formula & space group & case & theory & remark & formation energy E_f [eV] \\
\hline
La5Ge2Te & No. 69 & neutral Ge vacancy (site 1 of 2), 32-atom supercell, referenced to the pure elements & r2SCAN+SOC & doubtful: it includes the strain energy of another functional's geometry & 2.74 \\